First-principles data

Q: What does r2SCAN + Landauer transport give for the Σ3 (111) symmetric tilt grain boundary about the [1-10] axis in CsCl-type RuAl, with Co substituting for Ru (number of solute atoms per unit GB area = 1.62 nm⁻²) (remark: this method missed its lab check on pure metals' clean boundaries; the functionals differ widely on the added resistance; what a magnetic solute adds depends strongly on the functional; the functionals differ on the solute's moment; may not be converged)?
A: The spin-up resistance-area product is 3.04 fΩ m² and the spin-down channel area-specific resistance is 3.43 fΩ m².

Q: What does r2SCAN give for C hopping between interstitial positions in α-aluminum oxide (R-3c) (path: the lowest for long-range travel, charge -2) (remark: not checked against measurements)?
A: The E_mig is 2.12 eV, the migration volume (positive if pressure raises the barrier) is 3.6 Å^3, the slope of migration energy vs. tensile biaxial strain in the (001) plane is 29 meV/%, the minimum strain derivative of the migration barrier over orientations, uniaxial stress along [100] (tensile strain positive) is -87 meV/% and the highest change in migration barrier per unit tensile strain over all orientations, uniaxial stress along [100] is 99 meV/%.